First-principles data

When the (11-20) surface of CsCrTe2 (R-3m) (6.2 Å film) is calculated with r2SCAN+rVV10, the largest atomic spin magnetic moment is 3.598 μ_B.
We ran MS2 on orthorhombic Y6AsPSb4 (Cmmm) and found that its V/N is 27.3 Å³ per atom.